Simulation summary

Compound, System, Functional, Remark, Distance between the carbon solute and its closest nickel neighbor [Å], Distance between the carbon solute and its closest aluminum neighbor [Å], Bader charge of solute C [e], C solute Voronoi volume [Å3]
NiAl(110) / SiO2(0001) α-quartz (O-terminated) coincidence interface containing interstitial C, "lowest-energy site, one solute atom per 1.74 nm², 15:8 surface unit cell match, twist angle 30°, SiO2 strain 2.9% and 0.8%", r2SCAN meta-GGA, "an idealized interface, with no sites tried inside the SiO2; the partner has distorted", 1.80, 2.02, -1.57, 7.9